DFT results

CB electrons in alpha-lithium nitridovanadate was studied in r2SCAN with spin–orbit coupling, where its thermoelectric power (TEP) at 900 K with doping of 1e+18 per cubic centimetre equals -714 μV K⁻¹, its thermoelectric power (TEP) at 900 K with doping of 1e+19 per cubic centimetre equals -515 μV K⁻¹, its thermoelectric power (TEP) at 900 K with doping of 1e+20 per cubic centimetre equals -318 μV K⁻¹ and its thermoelectric power (TEP) at 900 K with doping of 1e+21 per cubic centimetre equals -135 μV K⁻¹. Within r2SCAN with spin–orbit coupling, electrons in Y2VO4(AsO4) (I-4m2) is found to have a thermoelectric power (TEP) at 300 K with doping of 1e+18 per cubic centimetre of -599 μV K⁻¹, a thermoelectric power (TEP) at 300 K with doping of 1e+19 per cubic centimetre of -402 μV K⁻¹, a thermoelectric power (TEP) at 300 K with doping of 1e+20 per cubic centimetre of -211 μV K⁻¹ and a thermoelectric power (TEP) at 300 K with doping of 1e+21 per cubic centimetre of -64 μV K⁻¹. LiNbO2 (lithium niobite) (R3m) (temperature: 300 K) was studied in DFT-r2SCAN, where its 3rd-order/2nd-order force ratio in percent for thermal displacements with classical statistics equals 11, its % of heat-carrying phonon scattering from 4ph processes equals 18 and its 100 × κ_C/(κ_P + κ_C) equals 1. 2H-copper(I) aluminate was studied in DFT-r2SCAN, where its mean onsite force constant of the copper atoms equals 173 N/m, its mean onsite force constant of the aluminum atoms equals 333 N/m and its mean onsite force constant of the oxygen atoms equals 294 N/m. Within DFT-r2SCAN, O26Si4Sr3Ta6 (P-62m) is found to have an ε_s of 43.9. Within r2SCAN+U, CoF6MgSr (P-31c) (temperature: 300 K) is found to have a 3rd-order/2nd-order force ratio in percent for thermal displacements with classical statistics of 22, a % of heat-carrying phonon scattering from 4ph processes of 9 and a 100 × κ_C/(κ_P + κ_C) of 12. Within DFT-r2SCAN, V4Zn5 (I4/mmm) is found to have a root-mean-square displacement of vanadium along the c axis at 298 K of 0.074 Å, an rms thermal displacement of V atoms normal to the c axis at 298 K of 0.073 Å, a root-mean-square displacement of zinc along the c axis at 298 K of 0.094 Å and an rms thermal displacement of Zn atoms normal to the c axis at 298 K of 0.086 Å. Nd4O4Se3 (Amm2) (at 300 K) was studied in DFT-r2SCAN, where its frequency ω at which the normalized cumulative κ_L of 100 nm grains reaches 50% equals 72 cm^-1 and its frequency ω at which the normalized cumulative κ_L of 100 nm grains reaches 90% equals 343 cm^-1.